Computed values

LaZn (space group Pm-3m), on the lattice of YZn by PBEsol => electronic density of states near the Fermi level (within about 0.2 eV) 0.892 states/eV per atom, ⟨v$_{F}$⟩ 5.175 10⁵ m/s, G$_{Hill}$ 28.22 GPa, VRH-averaged elastic modulus E 76.56 GPa, single-crystal elastic constant C11 101.4 GPa, single-crystal elastic constant C12 82.55 GPa
BaSrMn2O5 (space group Pmc21), spins ferromagnetic by revPBE => maximum local spin moment 3.514 μB